* wurtzite MnO [P63mc]: DFT-r2SCAN bulk modulus 118 GPa; vs measured: MnO (manganosite, Fm-3m): bulk modulus = 153 GPa (single crystal, 298 K, adiabatic)
* Cu7Si [Fm-3m, cubic]: DFT-r2SCAN bulk modulus 167 GPa
* Pt2CaSi [P6_222, hexagonal]: DFT-r2SCAN bulk modulus 131 GPa
* Mn5B3 [I4/mcm, tetragonal]: DFT-r2SCAN bulk modulus 194 GPa
* ZnMg2P2 [P3m1, trigonal]: DFT-r2SCAN bulk modulus 71 GPa
* HgCd2Se2S [Cmc21]: r2SCAN+rVV10 bulk modulus 56 GPa
* AlCuTeS [Cc, monoclinic]: r2SCAN+rVV10 bulk modulus 72 GPa
* Ca2Ba3Si2N6 [C2/c, monoclinic]: r2SCAN+rVV10 bulk modulus 87 GPa